{"compound": "monoclinic NbZnI4", "space_group": "C2/m", "system": "with the lattice vectors of NbCdI4", "method": "vdW-DF-cx", "density of states N(E) averaged over approximately EF ± 0.2 eV [states/eV per atom]": 0.729}
{"compound": "rhombohedral CaYSeS", "space_group": "R3m", "method": "DFT-HSE06", "density of states N(E) averaged over approximately EF ± 0.2 eV [states/eV per atom]": 0.296, "Fermi-surface average of vF [10⁵ m/s]": 7.160}
{"compound": "MoMnIrGe", "space_group": "F-43m", "system": "+2% uniaxial strain along [001]", "method": "DFT (LDA)", "atomic volume [Å³ per atom]": 13.4}
{"compound": "tetragonal PdCoIn4", "space_group": "P4/mmm", "method": "DFT-r2SCAN", "atomic volume [Å³ per atom]": 20.5}